crystal	system	theory	ground-state spin multiplicity (2S + 1)
gaseous RuBr(CO)3	name: bromotricarbonylruthenium	ωB97M-V//ωB97X-D3(BJ)	2